Simulation summary

Within r2SCAN+rVV10, a nitrogen vacancy point defect sitting on the 180° wall between polar domains, wall plane (10-10), in AlN with the wurtzite (B4) structure (zigzag inversion domain boundary IDB*, +4% biaxial strain in the basal plane, charge state +1, one defect per 94 Å² of wall area, wall kept planar as it moves) (remark: not checked against measurements; uncorrected for its images' field, which can attract the wall) is found to have a ΔE‡ of the domain-wall step through the defect, easier direction of 1.744 eV, an activation energy for the domain wall to step through the defect (harder direction) of 1.916 eV, a ΔE_barrier for the DW to pass the defect, overall, easier direction of 2.165 eV and an E_a for domain-wall motion past the defect (overall, hard direction) of 2.180 eV. Within r2SCAN-D4//ωB97X-D3(BJ), electron attachment to an isolated TeH(CF₃) molecule with dissociation into neutral TeH and the CF₃⁻ anion (remark: not checked against measurements) is found to have a 0 K thermochemical threshold energy of 0.52 eV. An O atom (bonded to 1 Ga at 1.85 Å, 1 Zn at 1.96 Å and 1 In at 2.17 Å; 2.3 Å into the amorphous InGaZn4O7 from the interface) in a stack of amorphous HfO2 on amorphous InGaZn4O7 was studied in PBEsol ΔSCF on HSE06 geometries (remark: atoms' shifts narrowly missed their lab check; one small model of the interface), where its O 1s chemical shift from the average binding energy in the bulk-like region of the amorphous InGaZn₄O₇ equals 0.04 eV, its initial-state O 1s core-level shift with respect to the average line position inside the a-InGaZn₄O₇ equals -0.02 eV and its core-hole screening contribution to the O 1s shift with respect to the average line in the interior of the amorphous InGaZn₄O₇ equals 0.06 eV. The point defect Sn(Y) in cubic yttrium(III) oxide in Ia-3 (charge +1, on the Y site with 6 O at 2.28 Å, atom: O with 1 Sn at 2.12 Å and 3 Y at 2.30 to 2.38 Å, 2.1 Å from the defect) was studied in r2SCAN, where its ground-state q_Bader(O) equals -1.42 e and its O Bader charge variation ΔQ with respect to the perfect lattice equals 0.05 e. Within optB88-vdW//r2SCAN+rVV10, the reaction Ge-H* + BCl3 → Ge-Cl* + BHCl2 on germanium (100) surface, 2×1 dimer reconstruction, with one hydrogen atom on each dimer atom (slab cell with a surface area of 1.28 nm²) (remark: r2SCAN+rVV10 missed its lab check on barriers) is found to have an activation energy E_a referenced to the adsorbed state of 0.34 eV and a ΔE_TS (vs. separated reactants) of -0.05 eV. Within r2SCAN molecular dynamics, a recoiling Si atom in carborundum in P6₃mc (polytype 4H, site: one of the inequivalent positions, coordination: 4 C, cell: 192 atoms at 0 K, recoil direction: [-0.2 -0.8 1 0.35], angle to bonded-neighbor direction: 54°, impact parameter: 0.7 Å to Si lying 4.3 Å ahead) is found to have a max. KE of any other atom (E_PKA = 11.9 eV) of 2.5 eV, a max. KE of any other atom (E_PKA = 14.3 eV) of 2.2 eV, a max. KE of any other atom (E_PKA = 17.2 eV) of 2.6 eV, a max. KE of any other atom (E_PKA = 20.6 eV) of 2.5 eV, a max. KE of any other atom (E_PKA = 24.8 eV) of 2.4 eV and a max. KE of any other atom (E_PKA = 29.7 eV) of 3.1 eV. Within r2SCAN+rVV10//rev-vdW-DF2, the reaction WCl5(g) + 9 SiH3Cl(g) → WSi2(s) + 7 SiCl2(g) + 27/2 H2(g) (remark: this method missed its lab check, putting depositions too far uphill) is found to have a ΔE_el for the reaction of 7.12 eV, a reaction Gibbs energy at 200 °C with all gaseous species at partial pressures of 1 bar of 0.27 eV, a reaction Gibbs energy at 300 °C with all gaseous species at partial pressures of 1 bar of -1.00 eV and a reaction Gibbs energy at 400 °C with all gaseous species at partial pressures of 1 bar of -2.27 eV. An O atom (neighbours Ga at 1.85 Å (which has 5 O), In at 2.14 Å (6 O), In at 2.24 Å (6 O)) in amorphous form of InGaZnO₄ (no defects, quench #2, broadening = 1 eV, energy calibrated to expt. ZnO peak) was studied in LAK with a full core hole on r2SCAN geometries (remark: not checked against measurements; a learned potential made the glass), where its O K-edge absorption cross section at the 1st of 4 peaks equals 0.86 Mb, its absolute height of the 2nd of 4 peaks in the oxygen K-edge absorption spectrum equals 0.75 Mb, its absolute height of the 3rd of 4 oxygen K-edge absorption peaks equals 0.67 Mb and its O K-edge absorption cross section at the 4th of 4 peaks equals 0.33 Mb. Within scalar-relativistic r2SCAN, an isolated C⁰–Ge⁰ atom pair (lowest state found, head-on (180° c.m. scattering), c.m. energies) (remark: not checked against measurements) is found to have a r_min(E = 1 eV) of 1.356 Å, a r_min(E = 3 eV) of 1.295 Å, a r_min(E = 10 eV) of 1.167 Å, a r_min(E = 30 eV) of 0.987 Å, a r_min(E = 100 eV) of 0.746 Å and a r_min(E = 300 eV) of 0.545 Å. OH⁻-mediated Si–Ge bond scission in the SiGe model cluster SiH₂(GeH₃)-GeH₃ in water (extra explicit waters: 3, etchant: 1 M, mechanism: associative) was studied in LC-ωPBE-D3(BJ)/SMD//B3LYP-D4 (remark: this method missed its lab check; no saddle was found, so a constrained structure stands in for it; in ωB97M-V/SMD it lies below a neighboring minimum, so is no barrier from that side), where its Gibbs energy of the Si–Ge cleavage transition state (TS2) at 25 °C measured from the reactants at infinite separation equals 50.3 kJ/mol. an extra Ge atom in amorphous Ti42C17N41 (relaxed from the largest voids, mean over sites) was studied in RPBE on r2SCAN geometries (remark: not checked against measurements; a learned potential made the glass), where its formation energy with μ_Ge = E(bulk Ge) equals 1.49 eV. mixed Mo/Se divacancy in a suspended 2H-MoSe₂ monolayer was studied in r2SCAN+rVV10+SOC (remark: such values missed their lab check), where its (-1/-2) level relative to the valence band maximum equals 1.66 eV, its (-1/-2) level's depth below the conduction band minimum equals -0.20 eV and its vacuum-aligned ε(-1/-2) equals -3.82 eV.